Simulation summary

Formula; Case; Method; Remark; d_min(Al–O), q = +3 [Å]; d_min(Al–O), q = +2 [Å]; d_min(Al–O), q = +1 [Å]
tetragonal HfO2; Al interstitial; DD-RSH-CAM; this charge state isn't settled; 1.84; 1.82; 1.82